non-crystalline In–Ga–Zn oxide with [In]:[Ga]:[Zn] = 2:3:1, O atom (bonded to 1 In and 2 Ga; 3.19 Å from the defect) at interstitial H (charge +1; as a hydroxyl; nearest metals Ga at 2.5 Å, In at 2.6 Å, In at 2.8 Å, In at 2.8 Å and In at 3.1 Å) by HSE06 on r2SCAN geometries (remark: such values missed their lab check; a learned potential made the glass) -> ¹⁷O quadrupole coupling C_Q (eQV_zz/h) 5.16 MHz
non-crystalline In–Ga–Zn oxide with [In]:[Ga]:[Zn] = 2:1:3, O atom (bonded to 2 In and 2 Zn at 1.92 to 2.12 Å), defect-free, quenched sample 3 by r²SCAN (remark: such values missed their lab check; a learned potential made the glass) -> ¹⁷O quadrupole coupling C_Q (eQV_zz/h) 3.77 MHz, asymmetry ηQ of the quadrupole coupling tensor 0.42
amorphous In-Ga-Zn oxide (In:Ga:Zn = 10:1:1), O atom (bonded to 3 In at 2.05 to 2.12 Å), defect-free, quenched sample 5 by HSE06 on r2SCAN geometries (remark: such values missed their lab check; a learned potential made the glass) -> ¹⁷O quadrupole coupling C_Q (eQV_zz/h) 4.56 MHz
amorphous In-Ga-Zn oxide (In:Ga:Zn = 1:2:1), O atom (bonded to 2 Ga and 1 Zn; 3.19 Å from the defect) at an O vacancy (charge +2; the missing O was bonded to 1 In, 1 Ga and 1 Zn; nearest metals Zn at 2.5 Å, In at 2.8 Å, Ga at 2.9 Å, Ga at 3.2 Å and Zn at 3.3 Å) by LAK on r2SCAN geometries (remark: such values missed their lab check; a learned potential made the glass) -> ¹⁷O quadrupole coupling C_Q (eQV_zz/h) 3.59 MHz
a-Ga-Zn-O (cation ratio Ga:Zn = 5:1), O atom (bonded to 3 Ga; 3.50 Å from the defect) at an O vacancy (charge 0; the missing O was bonded to 3 Ga; nearest metals Ga at 1.5 Å, Ga at 1.7 Å, Ga at 2.9 Å, Ga at 3.0 Å and Zn at 3.5 Å) by LAK on r2SCAN geometries (remark: such values missed their lab check; a learned potential made the glass) -> ¹⁷O quadrupole coupling C_Q (eQV_zz/h) 6.30 MHz
non-crystalline In–Ga–Zn oxide with [In]:[Ga]:[Zn] = 1:4:1, O atom (bonded to 1 In and 2 Ga; 2.82 Å from the defect) at an O vacancy (charge +2; the missing O was bonded to 2 Ga and 1 Zn; nearest metals Ga at 2.0 Å, Ga at 2.3 Å, Ga at 2.6 Å, Zn at 2.7 Å and In at 3.4 Å) by HSE06 on r2SCAN geometries (remark: such values missed their lab check; a learned potential made the glass; includes a lasting rearrangement of the glass) -> ¹⁷O quadrupole coupling C_Q (eQV_zz/h) 6.30 MHz
a-Ga-Zn-O (cation ratio Ga:Zn = 1:1), O atom (bonded to 1 Ga and 3 Zn; 3.34 Å from the defect) (the higher in coupling of 2 such) at interstitial H (charge -1; as a hydroxyl; nearest metals Zn at 2.4 Å, Ga at 2.4 Å, Zn at 2.4 Å, Zn at 2.6 Å and Ga at 3.2 Å) by HSE06 on r2SCAN geometries (remark: such values missed their lab check; a learned potential made the glass; metals trap two of the electrons; includes a lasting rearrangement of the glass; the sign means little, as η is near 1) -> ¹⁷O quadrupole coupling C_Q (eQV_zz/h) -2.17 MHz
a-In-Ga-O (cation ratio In:Ga = 1:2), O atom (bonded to 1 In and 2 Ga; 3.44 Å from the defect) at an O vacancy holding one H (charge -1; as H on metal; the missing O was bonded to 2 In and 1 Ga; nearest metals In at 1.6 Å, Ga at 1.8 Å, In at 2.5 Å, Ga at 3.1 Å and Ga at 3.3 Å) by r²SCAN (remark: such values missed their lab check; a learned potential made the glass; metals trap two of the electrons, and in HSE06 such forms are almost never as stable as charge +1) -> ¹⁷O quadrupole coupling C_Q (eQV_zz/h) 5.46 MHz, asymmetry ηQ of the quadrupole coupling tensor 0.75
a-In-Zn-O (cation ratio In:Zn = 5:1), O atom (bonded to 4 In; 3.56 Å from the defect) at an O vacancy holding two H (charge +2; as one H on metal and a hydroxyl; the missing O was bonded to 3 In; nearest metals In at 2.0 Å, In at 2.3 Å, In at 2.7 Å, Zn at 2.8 Å and In at 3.5 Å) by HSE06 on r2SCAN geometries (remark: such values missed their lab check; a learned potential made the glass) -> ¹⁷O quadrupole coupling C_Q (eQV_zz/h) 2.34 MHz
non-crystalline In–Ga–Zn oxide with [In]:[Ga]:[Zn] = 1:3:6, O atom (bonded to 1 Ga and 3 Zn at 1.91 to 2.07 Å), defect-free, quenched sample 5 by HSE06 on r2SCAN geometries (remark: such values missed their lab check; a learned potential made the glass) -> ¹⁷O quadrupole coupling C_Q (eQV_zz/h) -2.04 MHz
a-In-Ga-O (cation ratio In:Ga = 2:1), O atom (bonded to 3 In and 1 Ga; 3.23 Å from the defect) at interstitial H (charge +1; as a hydroxyl; nearest metals In at 2.5 Å, In at 2.6 Å, Ga at 2.6 Å, In at 3.0 Å and In at 3.3 Å) by r²SCAN (remark: such values missed their lab check; a learned potential made the glass) -> ¹⁷O quadrupole coupling C_Q (eQV_zz/h) 2.00 MHz, asymmetry ηQ of the quadrupole coupling tensor 0.27
non-crystalline In–Ga–Zn oxide with [In]:[Ga]:[Zn] = 1:3:2, O atom (bonded to 1 Ga and 3 Zn; 3.92 Å from the defect) at interstitial H (charge +1; as a hydroxyl; nearest metals Zn at 2.4 Å, In at 2.5 Å, Zn at 2.6 Å, Ga at 2.8 Å and Zn at 3.5 Å) by r²SCAN (remark: such values missed their lab check; a learned potential made the glass) -> ¹⁷O quadrupole coupling C_Q (eQV_zz/h) -2.83 MHz, asymmetry ηQ of the quadrupole coupling tensor 0.71